We ran r²SCAN ΔSCF on r²SCAN+rVV10 geometries on a C atom (in C3H8ClOSi; bonded to 3 H and C) of the adsorbed product of the step O-Si(nPr)Cl2* + H2O → O-Si(nPr)Cl(OH)* + HCl (earlier: Si(nPr)Cl3 binds at O-H and loses Cl as HCl) on amorphous SiO$_2$ bearing 4.1 OH groups per square nanometer (θ = 0.69 nm⁻²) (remark: its lab check passed, but had no case like this; one small patch, and a learned potential made the glass; the surface is metastable, as it has a lower form; the product may have lower forms) and found that its core-level C 1s binding energy (from the vacuum level of the adsorbate-free surface, calibrated to one measured line) is 290.11 eV.